Computed values

Crystal; Functional; Remark; Work of separation [J m⁻²]
P4/mmm FePt(101) on R-3c RhF3(11-20); r2SCAN+rVV10; this method failed a lab check: work of separation; 2.52